First-principles data

When KCrSnSe4 in #6 is calculated with r²SCAN+rVV10 shifted to the HSE06 gap, the n(589 nm, E ⊥ ab) is 2.69, the b-axis refractive index at 589 nm is 3.17 and the n (E ∥ a, λ = 589 nm) is 3.19.

We ran r²SCAN+rVV10 on C5H3ClCuN2O2 in #7 and found that its calculated minimum direct energy gap is 1.66 eV.